Calculated properties

Within DFT (PBEsol), a cluster of 2 Au atoms on the bare AlN(10-10) surface (most stable structure located, not reacted with the substrate) (remark: the same calculation in r2SCAN+rVV10 missed its lab check) is found to have a binding energy per atom against isolated adatoms (positive if bound) of 0.74 eV, an energy to detach one atom as an isolated adatom of 1.49 eV, an energy per atom relative to the bulk metal of 0.69 eV and a binding energy per atom against free atoms (positive if bound) of 3.04 eV. A C atom (in C10H9ClHf; bonded to H, 2 C and Hf, and to W of the surface; one of 2 alike) of reacted HfCp2Cl2 (split into C10H9ClHf (on W), H (on W) and Cl (on W)) on pristine W(110) (surface coverage 0.88 nm⁻²) was studied in RPBE ΔSCF on r²SCAN+rVV10 geometries (remark: not checked against measurements; other products may be lower), where its core-level C 1s binding-energy shift (relative to C bonded to H, 2 C and Hf in gaseous HfCp2Cl2, after adding the adsorbate-free surface's work function) equals -1.00 eV. Within RPBE, B substituting for Si at the coincidence interface of tetragonal MoSi2(110) with Ta-terminated WC-type TaN(0001) (one solute atom per 0.71 nm², matched at 4:9 surface cells, rotated by 0.1°, TaN strained by 2.8% and 2.5%) (remark: not checked against measurements; an idealized interface, with no sites tried inside the TaN) is found to have a segregation energy from a substitutional site in bulk MoSi2 (negative if bound) (most stable site) of -1.06 eV. Within scalar-relativistic MP2, the copper–iridium neutral-atom pair in isolation (lowest electronic state found, relative to the separated-atom limit) (remark: not checked against measurements; lacks spin-orbit coupling, which matters here) is found to have an interaction energy (1.6 Å apart) of 6.775 eV, an interaction energy (1.8 Å apart) of 1.063 eV, an interaction energy (2 Å apart) of -1.377 eV and an interaction energy (2.2 Å apart) of -2.151 eV. EtSH adsorbed on bare C54-TiSi2(001) (intact molecule, surface coverage 0.64 nm^-2) was studied in r²SCAN+rVV10 (remark: not checked against measurements; the thin slab distorts; the surface is metastable, as it has a lower form), where its adsorption energy (negative if bound) equals -1.21 eV. Within DFT (r2SCAN), an O atom (bonded to 2 Ga and 1 Zn; 2.67 Å from the defect) at interstitial H (charge -1; as a hydroxyl; nearest metals Zn at 2.4 Å, Zn at 2.5 Å, Zn at 2.8 Å, In at 2.9 Å and Ga at 2.9 Å) in amorphous In-Ga-Zn oxide (In:Ga:Zn = 1:3:2) (remark: not checked against measurements; a learned potential made the glass; metals trap two of the electrons, and in HSE06 such forms are almost never as stable as charge +1; without the cell's charged background, about 0.2 eV higher per unit of positive charge; with the core hole its sign may differ) is found to have an initial-state O 1s binding-energy shift (relative to its element's mean in the defect-free film) of -0.28 eV and an initial-state O 1s binding-energy shift (relative to the same atom without the defect) of -0.25 eV. Nitrogen at an interstitial site in cubic In2O3 (charge 0, spin 1/2, about C1 symmetry, nucleus: In with 6 O at 2.07 to 2.30 Å, 2.99 Å from the atom with the most spin) was studied in hybrid DFT (HSE06) (remark: the isotropic part lacks core polarization), where its isotropic ¹¹⁵In hyperfine coupling a equals -48.8 MHz and its axial ¹¹⁵In hyperfine coupling b (A∥ = a + 2b) equals 0.96 MHz. Within r²SCAN+rVV10, the reaction GeH2(g) → GeH2* (addition to dangling bonds; the Ge atom bridges the two sites) at two bonded surface atoms (bare Ge and bare Ge) on otherwise hydrogen-terminated Si(110) surface (1.25 nm² supercell) is found to have a length of the new Ge-Ge bond in the product (shorter of two) of 2.43 Å and a length of the new Ge-Ge bond in the product (longer of two) of 2.43 Å. An aluminum monovacancy complexed with a silicon-for-aluminum substitution in α-Al2O3 [R-3c, #167] (charge +1, spin 3/2, about C3 symmetry, nucleus: Al with 6 O at 1.82 to 2.00 Å, 1.93 Å from the atom with the most spin, mean of 3 alike) was studied in PBEsol on HSE06 geometries (remark: the ground state is unsure; the isotropic part lacks core polarization), where its isotropic ²⁷Al hyperfine coupling a equals -6.55 MHz and its axial ²⁷Al hyperfine coupling b (A∥ = a + 2b) equals 0.30 MHz. t-phase (P42/nmc) ZrO2 with La and Ga dopants on 6.25% and 6.25% of the cation sites and compensating vacancies on 3.12% of the O sublattice (fully relaxed, single Zr28La2Ga2O62 SQS) was studied in r²SCAN+rVV10 (remark: not checked against measurements; the tetragonal cell is distorted, and is tetragonal only on average), where its Hill bulk modulus equals 203 GPa and its Hill shear modulus equals 70 GPa. Within DFT (r2SCAN), Sc replacing Nb at the coherent twin interface with (112) twin plane in Nb [Im-3m, #229] (after shear displacement parallel to the boundary plane, starting from the ideal structure) is found to have a Bader charge of Sc (on the site nearest the fault plane) of 1.28 e, a distance from Sc to its nearest atom (on the site nearest the fault plane) of 2.874 Å, a Bader charge of Sc (far from the fault) of 1.29 e, a distance from Sc to its nearest atom (far from the fault) of 2.928 Å and a relaxation volume (far from the fault) of 3.9 Å³. One Ne atom in non-crystalline HfO2 (most favorable site in one cell, center to nearest glass atom 2.29 Å before insertion, shortest contact after insertion 2.43 Å for Ne–O) was studied in rev-vdW-DF2 on r²SCAN+rVV10 geometries (remark: not checked against measurements; a learned potential made the glass), where its solution energy (from the free gas, negative if bound) equals 0.51 eV. The reaction Mg* + 2 Cl* + PEt3(g) → Mg vacancy + MgCl2(PEt3)(g) at a top Mg atom (originally bonded to 5 Cl) on (10-14)-oriented MgCl2 surface (1.56 nm² supercell) was studied in rev-vdW-DF2//r²SCAN+rVV10 (remark: not checked against measurements), where its overall reaction energy per atom removed equals 1.90 eV. Within rev-vdW-DF2 on r²SCAN+rVV10 geometries, one CH4 molecule in a-SiC:H with 42 at.% H (modeled as Si40C44H60) (bottleneck aperture in one simulation box, ringed by 10 Si and 10 C atoms, centered 1.29 Å from the closest atom of the empty glass, 1.69 Å H-to-H closest contact) (remark: not checked against measurements; the glass is a bond-switching model) is found to have a barrier to permeation (highest point of the easiest path through the glass, relative to the free gas) of 2.71 eV and a barrier to diffusion (highest point of the easiest path through the glass, relative to the lowest site) of 2.53 eV. Within r²SCAN ΔSCF on r²SCAN+rVV10 geometries, a Ta atom (bonded to 5 Cl, and to N of the surface) of intact adsorbed TaCl5 on non-crystalline Si3N4 functionalized with NH2 at 4.3 groups/nm² and NH at 4.3 groups/nm² (surface coverage 0.86 nm⁻²) (remark: not checked against measurements; one small patch, and a learned potential made the glass; the surface is metastable, as it has a lower form; a bond of the surface opens; less sure for a transition metal in a compound) is found to have an initial-state part of the Ta 4f7/2 shift (relative to Ta bonded to 5 Cl in gaseous TaCl5) of -2.10 eV. an O vacancy with added N near the interface of amorphous HfO2 on amorphous In2O3 (5.4 Å into the amorphous HfO2 from interface 1) was studied in DFT (r2SCAN) (remark: one site in one model; a nearby site is lower; a lower state of another sort isn't counted; a lower structure may be missing; the defect moves or rebonds away from this site; an unsure charge correction; not checked against measurements), where its binding energy (positive if bound) relative to a free N atom (Fermi level at the VBM of amorphous In2O3) equals 4.32 eV and its binding energy (positive if bound) relative to a free N atom (Fermi level at mid-gap of amorphous In2O3) equals 3.20 eV. Within binary-encounter-Bethe (BEB) theory on Hartree-Fock orbitals with an ωB97M-V threshold, gaseous SnMe3Ph (name: trimethyl(phenyl)tin) (remark: not checked against measurements) is found to have a peak total electron-impact ionization cross section of 25.2 Å² and an electron energy at the peak of the ionization cross section of 70 eV. Within HSE06 on r²SCAN geometries, an O atom (bonded to 2 In, 1 Ga and 1 Zn; 3.79 Å from the defect) at an O vacancy (charge +2; the missing O was bonded to 1 In, 1 Ga and 2 Zn; nearest metals Ga at 2.0 Å, Zn at 2.1 Å, Zn at 2.2 Å, In at 2.4 Å and Ga at 3.5 Å) in amorphous InGaZnO4 (remark: such values missed their lab check; a learned potential made the glass) is found to have a quadrupole coupling C_Q of ¹⁷O of -2.77 MHz. Within transition-state theory on rev-vdW-DF2//r²SCAN+rVV10, the reaction Hf(NEtMe)4 → Hf(NEtMe)3* + NEtMe* (Hf(NEtMe)4 = tetrakis(ethylmethylamido)hafnium) on bare Ru(0001) (1.01 nm² cell, gas at 10 Pa) (remark: this method missed its lab check on sticking probabilities; crowded by its periodic images; with estimated vibrations) is found to have a log10 of the rate constant of the reaction from the adsorbed state in s⁻¹ (250 °C) of 6.2. Within transition-state theory on optB88-vdW//r²SCAN+rVV10, the reaction MoO2Cl2 → MoO2Cl* + Cl* at a full inhibitor layer of butyl(dimethylamino)dimethylsilane (bound by SiMe2(nBu)(NMe2) → SiC8H20N* + ½ H2; 2.0 per nm²) on bare Mo(110) surface (supercell area 1.54 nm², p_gas = 10 Pa) (remark: not checked against measurements; an upper limit; the inhibitors move aside, over an unknown barrier; with estimated vibrations) is found to have a log10 of the reaction probability per collision (400 °C) of 0.0. Within DFT (r2SCAN), a Zn atom (bonded to 4 O; 3.37 Å from the defect) at interstitial H (charge -1; as H on metal; nearest metals Ga at 1.6 Å, Zn at 1.9 Å, Zn at 2.6 Å, Ga at 2.7 Å and Ga at 3.1 Å) in amorphous indium gallium zinc oxide with an atomic ratio of In:Ga:Zn = 1:3:6 (remark: not checked against measurements; a learned potential made the glass; usually not the lowest form at this charge; without the cell's charged background, about 0.2 eV higher per unit of positive charge; with the core hole its sign may differ) is found to have an initial-state Zn 1s binding-energy shift (relative to its element's mean in the defect-free film) of 0.21 eV and an initial-state Zn 1s binding-energy shift (relative to the same atom without the defect) of 0.07 eV. Within PBEsol on r²SCAN+rVV10 geometries, a free-standing (001)-cut slab of Pbca TiO2 (brookite) containing 6 layers of metal atoms (both surfaces with 2 × (2 F in place of one O) per 50 Å² cell each, indexed to a 9.2 Å × 5.4 Å × 5.1 Å cell) (remark: not checked against measurements; these methods wrongly put other TiO2 phases below rutile) is found to have an energy relative to the bulk rutile (P42/mnm) phase and free HF and H2O at 0 K of -62.8 meV per cation and an energy of the crystal that it was cut from relative to the bulk rutile (P42/mnm) phase of -41.9 meV per cation. the third intermediate in the aqueous cleavage of the Si-O bond of SiF2-O in the ring SiF2O(SiH2O)3 (a cluster model of SiO2) by acid hydrolysis with H3O⁺ (3 further explicit waters, etchant at 1 mol/L, associative path; at this point: adduct) was studied in ωB97M-V/SMD//B3LYP-D4, where its Si-O Wiberg bond order (bond to the leaving group) equals 0.37, its intrinsic atomic orbital charge on the central Si equals 2.00 e and its intrinsic atomic orbital charge on the leaving O equals -0.83 e. dissociative electron attachment to gas-phase WH2F4 yielding H⁻ and WHF4 was studied in B2GP-PLYP-D3(BJ)//ωB97X-D3(BJ) (remark: not checked against measurements), where its thermochemical threshold energy at 0 K equals 1.53 eV.